Computed values

Al$_{2}$Cu (space group I4/mcm), freestanding 0.75 nm thick membrane with (101) surface orientation, made, 12-atomic-layer slab, Al-terminated on both sides, unrelaxed spacing of 0.34 Å to the subsurface Cu layer, ordered F adlayer (4.3 atoms/nm²) on the top surface, T = 300 K, transport along [1$\bar{1}$$\bar{1}$], projected onto atomic spheres / r2SCAN / fraction of the ballistic conductance carried by layer 12 from the top (Al): 7.8 %
W$_{2}$N (space group I4$_{1}$/amd), freestanding 1.18 nm thick membrane with (001) surface orientation, made, 18 layers, W on both surfaces, cut plane 0.14 Å above the next N layer, 300 K, current ∥ more conductive in-plane <100>, atom-resolved via projection onto atomic spheres / r2SCAN / fraction of the ballistic conductance carried by layer 13 from the top (W): 8.7 % / fraction of the ballistic conductance carried by layer 14 from the top (N): 1.2 % / fraction of the ballistic conductance carried by layer 15 from the top (W): 4.4 % / fraction of the ballistic conductance carried by layer 16 from the top (W): 9.4 % / fraction of the ballistic conductance carried by layer 17 from the top (N): 0.7 % / fraction of the ballistic conductance carried by layer 18 from the top (W): 8.7 %